HISS gives the Li-Hf-Zn-In compound Li2HfZn2In (space group I4/mmm) (remark: doubtful) a Li2HfZn3–Li2HfIn3 mixing energy (P4/mmm endmembers as reference) of -3.811 meV atom⁻¹.